| crystal | case | theory | remark | mean length of the stretching bonds [Å] |
|---|---|---|---|---|
| α-cristobalite SiO2(101) surface with 4.9 single silanol groups per nm² | band of the Si-O stretch of O bonded to Hf and Si (mixed with the Hf-O stretch of O bonded to Hf and Si; one mode per cell) at the reacting site after the step O-HfCl3* + H → O-HfCl2* + HCl (earlier: HfCl4 binds at O-H and loses Cl as HCl), slab model with a cell area of 1.6 nm² | DFT (PBEsol) | the product may have lower forms | 1.619 |